{"compound": "Ca2Co2Cu", "space_group": "Immm", "system": "spins parallel", "method": "N12", "density of states within about 0.4 eV of the Fermi level [states/eV per atom]": 1.022, "spin polarisation near the Fermi level [%]": -36.30, "largest spin moment on one atom [μB]": 0.896}
{"compound": "YBa2Au3O6", "space_group": "No. 123", "method": "DFT (r2SCAN)", "density of states within about 0.4 eV of the Fermi level [states/eV per atom]": 0.083}
{"compound": "Co5Si6", "space_group": "No. 71", "method": "DFT (r2SCAN)", "density of states within about 0.4 eV of the Fermi level [states/eV per atom]": 0.207, "spin polarisation near the Fermi level [%]": 20.29, "shear modulus (Hill average) [GPa]": 87.53, "Young's modulus (Hill average) [GPa]": 231.8, "largest spin moment on one atom [μB]": 0.995, "Poisson's ratio (Hill average)": 0.325}
{"compound": "Ti3GeN2", "space_group": "No. 194", "method": "AM05+SOC", "density of states within about 0.4 eV of the Fermi level [states/eV per atom]": 0.457}
{"compound": "CdI2-type FeBr2", "space_group": "No. 164", "system": "spins parallel", "method": "rVV10+SOC", "density of states within about 0.4 eV of the Fermi level [states/eV per atom]": 0.858, "largest spin moment on one atom [μB]": 3.462, "largest orbital moment on one atom, in size [μB]": 0.117, "lab value": "FeBr2 (CdI2 type, P-3m1): ordered moment 4.4 μB (for Fe, extrapolated to 0 K)"}
{"compound": "UVC2", "space_group": "No. 62", "system": "+2.25% uniaxial strain along [001]", "method": "DFT (LDA)", "density of states within about 0.4 eV of the Fermi level [states/eV per atom]": 1.013}
{"compound": "Co8Fe4AlSi3", "space_group": "No. 221", "method": "DFT (PBEsol)", "density of states within about 0.4 eV of the Fermi level [states/eV per atom]": 1.038, "spin polarisation near the Fermi level [%]": -65.44, "largest spin moment on one atom [μB]": 2.717}
{"compound": "Au6Sn2Bi3Sb", "space_group": "No. 38", "system": "-0.8% uniaxial strain along [001]", "method": "DFT (PBEsol)", "density of states within about 0.4 eV of the Fermi level [states/eV per atom]": 0.444, "energy relative to the unstrained cell [meV/atom]": 0.799, "uniaxial stress, positive in tension [GPa]": -1.393}
{"compound": "Ca4Cu8SnGeAs6", "space_group": "No. 121", "method": "hybrid DFT (HSE06)", "density of states within about 0.4 eV of the Fermi level [states/eV per atom]": 0.217}
{"compound": "TiMoGe", "space_group": "No. 62", "system": "-1% uniaxial strain along [010]", "method": "DFT (r2SCAN)", "density of states within about 0.4 eV of the Fermi level [states/eV per atom]": 0.502, "energy relative to the unstrained cell [meV/atom]": 0.836, "uniaxial stress, positive in tension [GPa]": -1.695}
{"compound": "Cr3WTi2C6", "space_group": "No. 12", "system": "-1.5% uniaxial strain along [010]", "method": "DFT (r2SCAN)", "density of states within about 0.4 eV of the Fermi level [states/eV per atom]": 0.396, "spin polarisation near the Fermi level [%]": 39.47, "largest spin moment on one atom [μB]": 2.274, "energy relative to the unstrained cell [meV/atom]": 3.035, "uniaxial stress, positive in tension [GPa]": -6.791}
{"compound": "V3SnO8", "space_group": "No. 3", "system": "+2.25% biaxial strain in the (100) plane", "method": "PBEsol+SOC", "density of states within about 0.4 eV of the Fermi level [states/eV per atom]": 0.457, "largest spin moment on one atom [μB]": 1.165, "largest orbital moment on one atom, in size [μB]": 0.024}
{"compound": "Zr4Ta2SiC4", "space_group": "C2/m", "system": "at 2 GPa", "method": "hybrid DFT (HSE06)", "density of states within about 0.4 eV of the Fermi level [states/eV per atom]": 0.269}
{"compound": "Mo2ZnO4", "space_group": "No. 227", "system": "-0.75% uniaxial strain along [110]", "method": "DFT (r2SCAN)", "density of states within about 0.4 eV of the Fermi level [states/eV per atom]": 0.493, "energy relative to the unstrained cell [meV/atom]": 0.197, "uniaxial stress, positive in tension [GPa]": -0.684}
{"compound": "SrCaNi8Sn4", "space_group": "I422", "method": "WC", "density of states within about 0.4 eV of the Fermi level [states/eV per atom]": 0.749}
{"compound": "Ti5Co7", "space_group": "P-3m1", "method": "DFT (r2SCAN)", "remark": "doubtful", "density of states within about 0.4 eV of the Fermi level [states/eV per atom]": 1.111, "spin polarisation near the Fermi level [%]": -28.74, "largest spin moment on one atom [μB]": 1.554}
{"compound": "TaNb2MoS8", "space_group": "No. 25", "system": "at 0.5 GPa", "method": "rev-vdW-DF2", "density of states within about 0.4 eV of the Fermi level [states/eV per atom]": 0.592}
{"compound": "TiSb4", "space_group": "No. 72", "method": "HISS+SOC", "density of states within about 0.4 eV of the Fermi level [states/eV per atom]": 0.399}
{"compound": "Sc4CSeS2", "space_group": "No. 2", "system": "+2.4% biaxial strain in the (001) plane", "method": "DFT (r2SCAN)", "density of states within about 0.4 eV of the Fermi level [states/eV per atom]": 0.341, "energy relative to the unstrained cell [meV/atom]": 13.05, "mean in-plane stress, positive in tension [GPa]": 4.873}
{"compound": "Nb3W6Mo2", "space_group": "No. 12", "method": "hybrid DFT (HSE06)", "density of states within about 0.4 eV of the Fermi level [states/eV per atom]": 0.356}
{"compound": "Ru2PdNi3GeSi2", "space_group": "No. 38", "system": "Amm2 order with 67% unlike pairs", "method": "DFT (PBEsol)", "density of states within about 0.4 eV of the Fermi level [states/eV per atom]": 0.593}
{"compound": "Ag2MnGaSe4", "space_group": "No. 42", "method": "TM", "density of states within about 0.4 eV of the Fermi level [states/eV per atom]": 0.329, "spin polarisation near the Fermi level [%]": 74.35, "largest spin moment on one atom [μB]": 3.937}
{"compound": "Ti4MoWSe2Te10", "space_group": "No. 8", "system": "-3% uniaxial strain along [010]", "method": "rVV10", "density of states within about 0.4 eV of the Fermi level [states/eV per atom]": 0.802, "energy relative to the unstrained cell [meV/atom]": 5.109, "uniaxial stress, positive in tension [GPa]": -2.116}
{"compound": "TiRe3S4Se4", "space_group": "No. 156", "method": "DFT (r2SCAN)", "density of states within about 0.4 eV of the Fermi level [states/eV per atom]": 0.726}
{"compound": "CuZrF6", "space_group": "No. 14", "method": "DFT (PBEsol)", "density of states within about 0.4 eV of the Fermi level [states/eV per atom]": 0.169, "spin polarisation near the Fermi level [%]": -19.08, "largest spin moment on one atom [μB]": 0.317, "energy relative to the P-1 order [meV/atom]": 127.1}
{"compound": "FeSnPb", "space_group": "No. 46", "system": "spins alternating (100) planes", "method": "hybrid DFT (HSE06)", "density of states within about 0.4 eV of the Fermi level [states/eV per atom]": 0.443, "largest spin moment on one atom [μB]": 3.162, "energy relative to the ferromagnetic start [meV per Fe atom]": 239.7}
{"compound": "Sc6CrIr5", "space_group": "No. 71", "system": "at 6 GPa", "method": "DFT (PBEsol)", "density of states within about 0.4 eV of the Fermi level [states/eV per atom]": 0.504, "spin polarisation near the Fermi level [%]": -40.72, "largest spin moment on one atom [μB]": 2.714}
{"compound": "TiCoSi", "space_group": "No. 62", "system": "at 8 GPa", "method": "DFT (LDA)", "density of states within about 0.4 eV of the Fermi level [states/eV per atom]": 0.745}
{"compound": "LaFe4Al8", "space_group": "No. 139", "method": "TM", "density of states within about 0.4 eV of the Fermi level [states/eV per atom]": 0.564, "spin polarisation near the Fermi level [%]": -36.40, "largest spin moment on one atom [μB]": 1.588}
{"compound": "Sn5C", "space_group": "No. 69", "method": "SG4", "density of states within about 0.4 eV of the Fermi level [states/eV per atom]": 0.322}
{"compound": "Ta5VCo10", "space_group": "No. 71", "method": "DFT (PBEsol)", "density of states within about 0.4 eV of the Fermi level [states/eV per atom]": 0.969, "spin polarisation near the Fermi level [%]": 3.05, "largest spin moment on one atom [μB]": 0.300}
{"compound": "Sn3Si3C4Ge2", "space_group": "No. 8", "system": "+0.8% biaxial strain in the (001) plane", "method": "LAK", "density of states within about 0.4 eV of the Fermi level [states/eV per atom]": 0.090}